Calculated properties

At the PET-OMAD-S (machine-learned potential) level, ScTaZn4 (P63mc) shows a bulk modulus B_0 of 118 GPa.
According to mTASK, a free-standing 2D crystal of ScGeBiTe4 (remark: doubtful) has a conduction band minimum below the vacuum level of 4.71 eV.